Calculated properties

At the HSE level, KScS2 (R-3m, #166) shows a computed min. direct gap of 3.72 eV.
According to HSE, Sr3Sn2O5S2 (I4/mmm) has a computed min. direct gap of 2.27 eV.
According to HSE, InGe3Te (P63mc, #186) has a computed min. direct gap of 0.40 eV and a computed E_g (with SOC) of 0.31 eV.
At the HSE level, YTa3O6 (P-62m, #189) shows a computed min. direct gap of 2.59 eV.